Ba2Bi2Zn [Cmc21]
functional: PBEsol
formation energy: -0.7 eV per atom

Na2Li2MgZnTe4 [Cm], +1.2% uniaxial strain along [010]
functional: HSE06
longest distance from Na to its first shell of neighbours: 3.655 Å
mean transverse strain: -0.330 %

In4Al2P5As [P3m1], +1.6% biaxial strain in the (0001) plane
functional: PBEsol
computed smallest direct gap: 0.693 eV

Al2B2Fe2Pd [Cmmm]
functional: LDA
net magnetic moment: 0.2 μB per atom